First-principles data

formula  space group  functional  result  experimental value
trigonal plumbic oxide  P-3m1, #164  r²SCAN+rVV10  volumetric mass density 9.25 g/cc; energy above the convex hull of competing phases 157 meV atom⁻¹; cohesive energy Ec 3.81 eV/atom  PbO2 (P42/mnm): density = 9.38 g/cm³ (given as specific gravity); PbO2 (tetragonal, P42/mnm): cohesive energy = 3.3235 eV per atom (0 K)
PbMoSbO4  P42/m  r²SCAN+U+rVV10  volumetric mass density 7.00 g/cc; energy above the convex hull of competing phases -22 meV atom⁻¹  -
triclinic Ti5Ta2N8  P-1, #2  PBEsol  volumetric mass density 7.86 g/cc; energy above the convex hull of competing phases 24 meV atom⁻¹; total DOS at the Fermi energy 0.29 per eV per atom  -
hexagonal Ni2IrPt2  P6_3/mmc, #194  r²SCAN  volumetric mass density 17.16 g/cc; energy above the convex hull of competing phases 53 meV atom⁻¹; cohesive energy Ec 5.61 eV/atom; total DOS at the Fermi energy 0.66 per eV per atom  -